Calculated properties

Q: What does r2SCAN+U give for La2MnGeO6 (R-3)?
A: The largest atomic moment is 4.18 μB, the magnetisation is 0.00 T and the lead of parallel spins over the best other order is -12 meV per magnetic atom.

Task: estimate the r2SCAN meta-GGA result for β-BaB₂O₄.
Answer: formation energy -2.89 eV per atom

Task: estimate the r2SCAN meta-GGA result for FeCuCa₂O₃S (P4/nmm).
Answer: magnetic moment 0.00 μB per atom

Q: What does r2SCAN meta-GGA give for Pt₅K₃Ge (Imma)?
A: The density is 11.07 g/cm³, the cohesive energy is 4.18 eV/atom and the states at Fermi level is 0.36 per eV per atom.

Q: What does r2SCAN+D4 give for RhO₂H (Pna2₁)?
A: The formation energy is -1.03 eV per atom.

Q: What does r2SCAN+rVV10 give for KTlSe2 (I4/mcm)?
A: The magnetic moment is 0.00 μB per atom.

Task: estimate the PBE+U result for MoMnCoO₆ (P-42₁m).
Answer: formation energy -1.66 eV per atom

Q: What does r2SCAN meta-GGA give for IrBa₂H₅ (I4mm)?
A: The formation energy is -0.67 eV per atom.

Task: estimate the r2SCAN meta-GGA result for InZnSc (P6₃mc).
Answer: density 6.21 g/cm³, energy above competing phases -40 meV/atom, cohesive energy 3.11 eV/atom and states at Fermi level 0.18 per eV per atom

Task: estimate the r2SCAN meta-GGA result for HfGeO4 (I41/a).
Answer: static dielectric constant 16.2

Task: estimate the r2SCAN+rVV10 result for Rb4AuCl5 (C2/m).
Answer: theoretical band gap 3.86 eV

Task: estimate the HSE06 hybrid DFT result for LiSi2N3 (Cmc21).
Answer: theoretical least direct gap 6.99 eV and density 3.02 g/cm³